Simulation summary

N12-SX run on Ca-Mg compound CaMg3 (#194) finished: average DOS within approximately ±0.2 eV of the Fermi level = 0.458 states/eV per atom
PBEsol run on Ga3P2As (I-4m2), -3% biaxial strain in the (001) plane finished: atomic volume = 20.2 Å3/atom
SOGGA run on ZnInGaTe4 (zinc indium gallium telluride) (#82) finished: enthalpy of formation = -0.28 eV/atom
r2SCAN run on PNO (#9) finished: atomic volume = 12.5 Å3/atom
PBEsol run on Zr-Mn-Zn compound ZrMnZn4 (#216) finished: atomic volume = 14.2 Å3/atom
PET-OMAD-S (machine-learned potential) run on Ca2AlGeP (#11) finished: incompressibility = 50 GPa
PBEsol run on AlSiCN (#156) finished: lowest ω_opt(Γ) (< 0 if imaginary) = 242.2 cm⁻¹, mean κ_lat (T = 300 K) = 292.0 W/(m K), lattice thermal conductivity perpendicular to the c axis at room temperature = 326.5 W/(m K), lattice thermal conductivity κL along c at room temperature = 223.2 W/(m K), average κL at room temperature (isotopically pure) = 301.0 W/(m K)
r2SCAN+rVV10 run on Au2CrO2 (gold chromium oxide) (#164), ε_biax = +0.5% in the (0001) plane finished: atomic volume = 13.0 Å3/atom
r2SCAN run on ordered Mg0.8Zn0.2S0.8Te0.2 (#82) (remark: doubtful) finished: mh* (harmonic average over directions) = 0.799 m₀
PBEsol+DMFT run on Nb-Co-Al-Ga compound Nb3CoAl3Ga2 (#189), constrained to the Nb3CoAl3Si2 lattice finished: highest long-lived on-site d-electron moment in the paramagnetic (PM) phase = 0.309 Bohr magnetons, highest instantaneous on-site magnetic moment of the d electrons = 1.754 Bohr magnetons, quasiparticle mass enhancement = 1.245
PBEsol run on BaSrAuGa (R3m), on the lattice of BaSrIrGa (remark: doubtful) finished: Drude plasma energy ħω_p along the c axis = 1.979 eV, c-axis resistivity–mean free path product = 34.27 10⁻¹⁶ Ω m²
r2SCAN run on Ag-Au-Sn compound Ag4AuSn (#5) finished: lattice parameter a = 9.057 Å, lattice parameter b = 5.020 Å, length of lattice vector c = 5.654 Å, density = 11.33 g/cc, average nearest-neighbour interatomic distance = 2.907 Å, ∠(a, c) of the conventional cell = 121.6 °